Task: estimate the r2SCAN meta-GGA result for Ti5Cu8Al3 [Pm-3m].
Answer: shear modulus G 57.5 GPa and modulus of elasticity in tension 152 GPa

Q: What does r²SCAN+rVV10 give for AgCd2AlS4 [Cmmm]?
A: The shear modulus G is 31 GPa and the modulus of elasticity in tension is 83 GPa.

Q: What does r²SCAN+U give for monoclinic VOF [#10]?
A: The shear modulus G is 72 GPa and the modulus of elasticity in tension is 189 GPa.

Q: What does r²SCAN+U+rVV10 give for CoCrF7 [P1]?
A: The shear modulus G is 16 GPa and the modulus of elasticity in tension is 39 GPa.

Task: estimate the r2SCAN meta-GGA result for orthorhombic Th₂CoNi₉ intermetallic [#71].
Answer: shear modulus G 64 GPa and modulus of elasticity in tension 171 GPa

Task: estimate the r2SCAN meta-GGA result for Ti5Mn3C [P4/mmm].
Answer: shear modulus G 67 GPa and modulus of elasticity in tension 171 GPa

Task: estimate the r2SCAN meta-GGA result for tetragonal ordered Mg₀.₅Zn₀.₅FeGe [#129].
Answer: shear modulus G 48 GPa and modulus of elasticity in tension 122 GPa

Task: estimate the r2SCAN meta-GGA result for Y4Mn3Al5 [P-6m2].
Answer: shear modulus G 57 GPa and modulus of elasticity in tension 135 GPa

Q: What does r²SCAN+U give for Mn5O8 [C2/m]?
A: The shear modulus G is 60 GPa and the modulus of elasticity in tension is 161 GPa.

Task: estimate the r2SCAN meta-GGA result for tetragonal copper cobalt selenide Cu₉Co₈Se₁₆ [#121].
Answer: shear modulus G 23 GPa and modulus of elasticity in tension 59 GPa

Task: estimate the r²SCAN+rVV10 result for hexagonal K₂ZnSn intermetallic [#194].
Answer: shear modulus G 12 GPa and modulus of elasticity in tension 28 GPa

Q: What does r²SCAN+rVV10 give for antimonselite (Sb₂Se₃)?
A: The shear modulus G is 14 GPa and the modulus of elasticity in tension is 36 GPa.

Task: estimate the DFT (PBEsol) result for cubic Sc₅Hf₃Ni₈ intermetallic [#221].
Answer: shear modulus G 50 GPa and modulus of elasticity in tension 133 GPa

Task: estimate the r²SCAN+U result for Ho3CrO6 [R-3].
Answer: shear modulus G 70 GPa and modulus of elasticity in tension 184 GPa

Q: What does r2SCAN meta-GGA give for tetragonal molybdenum oxide Mo₄O₅ [#141]?
A: The shear modulus G is 88 GPa and the modulus of elasticity in tension is 223 GPa.

Task: estimate the r²SCAN+U result for elpasolite Rb₂NaCrF₆.
Answer: shear modulus G 29 GPa and modulus of elasticity in tension 73 GPa

Q: What does r²SCAN+rVV10 give for tetragonal La₂O₂Se [#139]?
A: The shear modulus G is 32 GPa and the modulus of elasticity in tension is 84 GPa.

Task: estimate the r2SCAN meta-GGA result for ZrMnFe [Amm2].
Answer: shear modulus G 76 GPa and modulus of elasticity in tension 185 GPa

Q: What does r²SCAN+rVV10 give for cubic Sn₄PoSe₃ [#221]?
A: The shear modulus G is 30 GPa and the modulus of elasticity in tension is 76 GPa.

Q: What does r2SCAN meta-GGA give for tetragonal FeRu₃Os₂Al₄ intermetallic [#123]?
A: The shear modulus G is 128 GPa and the modulus of elasticity in tension is 327 GPa.

Q: What does r²SCAN+rVV10 give for tetragonal thorium telluride ThTe₂ [#129]?
A: The shear modulus G is 15 GPa and the modulus of elasticity in tension is 40 GPa.

Task: estimate the r2SCAN meta-GGA result for cubic LiV₂Mn₆Ru₁₆Al₆Si [#225].
Answer: shear modulus G 142 GPa and modulus of elasticity in tension 353 GPa

Task: estimate the r²SCAN+U result for monoclinic iron tungsten oxide Fe₂WO₆ [#9].
Answer: shear modulus G 27 GPa and modulus of elasticity in tension 76 GPa

Task: estimate the r²SCAN+rVV10 result for tetragonal Y₂Rh₃AuCd₂ intermetallic [#115].
Answer: shear modulus G 37 GPa and modulus of elasticity in tension 100 GPa